Calculated properties

4H-SiC [P63mc, no. 186], O(C)-P(Si) complex, 4H polytype, charge +2, spin 1/2, on the hexagonal site of C and the quasi-cubic site of Si, about Cs symmetry, nucleus: C with 4 Si at 1.88 to 1.89 Å, 4.58 Å from the atom with the most spin
functional: HSE
isotropic ¹³C hyperfine coupling a: 12.0 MHz
axial ¹³C hyperfine coupling b (A∥ = a + 2b): 2.06 MHz
net spin on the atom (in its Voronoi cell): 0.020 electrons
net s spin on the atom (in its PAW sphere): 0.002 electrons
net p spin on the atom (in its PAW sphere): 0.011 electrons

cubic diamond (C), Cl(C), charge -2, spin 1/2, about Cs symmetry, nucleus: C with 4 C at 1.54 to 1.56 Å, 2.55 Å from the atom with the most spin, mean of 2 alike
functional: DD-PBE0 on HSE06 geometries
isotropic ¹³C hyperfine coupling a: 11.5 MHz
axial ¹³C hyperfine coupling b (A∥ = a + 2b): 1.03 MHz
net spin on the atom (in its Voronoi cell): 0.009 electrons